First-principles data

Ge2SiP4 in R-3, No. 148 by r2SCAN+rVV10 → density 3.85 g/cm3, E_hull (compound itself excluded from the hull) 31 meV per atom, atomisation energy per atom 3.93 eV atom⁻¹
Ga2OC2N4 in P-3, No. 147 by r2SCAN+rVV10 → density 3.85 g/cm3, E_hull (compound itself excluded from the hull) 217 meV per atom, atomisation energy per atom 5.24 eV atom⁻¹, density of states at the Fermi level 0.03 per eV per atom
TiScMnO5 in Cmc21, No. 36 by r2SCAN+U → density 3.92 g/cm3, E_hull (compound itself excluded from the hull) 39 meV per atom
SnIn2O5 in P-1, No. 2, NSP calculation by r2SCAN+rVV10 → density 7.12 g/cm3, atomisation energy per atom 4.66 eV atom⁻¹
VTeF in P2/m by r2SCAN+rVV10 → density 5.70 g/cm3, E_hull (compound itself excluded from the hull) 43 meV per atom, atomisation energy per atom 4.53 eV atom⁻¹, density of states at the Fermi level 0.27 per eV per atom
MoNbZrN5 in Cmc21, No. 36 by r²SCAN → density 5.50 g/cm3, E_hull (compound itself excluded from the hull) 66 meV per atom, atomisation energy per atom 6.20 eV atom⁻¹
PBrO4 in I-4, No. 82 by r²SCAN → density 3.83 g/cm3, E_hull (compound itself excluded from the hull) 190 meV per atom, atomisation energy per atom 3.73 eV atom⁻¹
Ga3CrTe6 in P2/c by r2SCAN+rVV10 → density 5.71 g/cm3, E_hull (compound itself excluded from the hull) 8 meV per atom, atomisation energy per atom 3.18 eV atom⁻¹, density of states at the Fermi level 0.07 per eV per atom
BaSr5As3 in Fmmm by r²SCAN → density 4.35 g/cm3, E_hull (compound itself excluded from the hull) 83 meV per atom, atomisation energy per atom 3.23 eV atom⁻¹, density of states at the Fermi level 0.29 per eV per atom
ErFe3N4 in Pnma by r²SCAN → density 6.56 g/cm3, E_hull (compound itself excluded from the hull) 88 meV per atom
Pt2BaO5 in C2/c, No. 15 by r²SCAN → density 8.11 g/cm3, E_hull (compound itself excluded from the hull) 32 meV per atom, atomisation energy per atom 4.74 eV atom⁻¹
InZr3N5 in P-1 by r²SCAN → density 6.23 g/cm3, E_hull (compound itself excluded from the hull) 59 meV per atom, atomisation energy per atom 6.19 eV atom⁻¹
Mg2O in P-3m1, No. 164 by r²SCAN → density 2.67 g/cm3, E_hull (compound itself excluded from the hull) 29 meV per atom, atomisation energy per atom 4.04 eV atom⁻¹, density of states at the Fermi level 0.12 per eV per atom
Au2SbSe3 in C2/c, No. 15 by r2SCAN+rVV10 → density 7.81 g/cm3, E_hull (compound itself excluded from the hull) 69 meV per atom, atomisation energy per atom 3.18 eV atom⁻¹
Ta3Mg5N8 in R-3m, No. 166 by r²SCAN → density 7.78 g/cm3, E_hull (compound itself excluded from the hull) 36 meV per atom, atomisation energy per atom 5.72 eV atom⁻¹, density of states at the Fermi level 0.16 per eV per atom
Ca2Sr3O5 in C2/m, No. 12 by r²SCAN → density 4.44 g/cm3, E_hull (compound itself excluded from the hull) 28 meV per atom, atomisation energy per atom 5.42 eV atom⁻¹